First-principles data

| Crystal | Symmetry | Case | Theory | Remark | Result |
|---|---|---|---|---|---|
| MoN₂F₄ | P1̄, no. 2 | uniaxial [100] strain of +0.8% | r2SCAN+rVV10 | - | lattice constant a 3.290 Å; lattice constant b 4.462 Å; lattice constant c 7.565 Å; density 3.016 g/cm³; mean distance to the nearest neighbour 1.687 Å; shortest distance from F to its first shell of neighbours 1.874 Å |
| PbNi₅ | Cmmm, no. 65 | - | PBEsol | - | lowest optical phonon at the zone centre (negative if imaginary) 107.6 cm⁻¹ |
| V₂S₃ | R3̄c, no. 167 | under 2 GPa | PBEsol | without LO-TO splitting | highest zone-center phonon 452 cm-1 |
| MgHfPd | P4/nmm | - | r2SCAN | - | density of states within about 0.2 eV of the Fermi level 0.519 states/eV per atom |
| Na₆O₂S | P3̄1m, no. 162 | - | MACE-MPA-0 (machine-learned potential) | - | volume 20.6 Å³/atom |
| Hg₄MgSe₂Te₃ | I4̄m2, no. 119 | - | r2SCAN+rVV10 | - | formation energy -0.34 eV/atom |
| TiSiC2 | P-4m2 | +1% uniaxial strain along [001] | mTASK | - | theoretical smallest direct gap 0.733 eV |
| CaIr2Al3 | P4/mmm | - | HISS | - | volume 16.2 Å³/atom |